Calculated properties

When the (110) face of Ca₃SiO (space group Imma) (terminated by a half layer of CaSi, with Ca beneath, from the bulk band edges) is calculated with r2SCAN, the ionization energy is 2.44 eV.

We ran HSE06 on the (101) face of Ba₂OTe (space group P4/nmm) (Te-terminated, with Ba beneath, from the bulk band edges) and found that its ionization energy is 5.17 eV.

We ran HSE06 on the (10-1) face of α-sodium aluminum hexahydride (H-terminated, with H, H and Na₃Al beneath, from the bulk band edges) and found that its ionization energy is 5.75 eV.

When the (0001) face of Cs₃Zr₇BCl₂₀ (space group R-3c) (Cl-terminated, with ZrCl₇ (out of ZrCl₁₂) and 3 Zr beneath, from the bulk band edges) is calculated with HSE06, the ionization energy is 6.08 eV.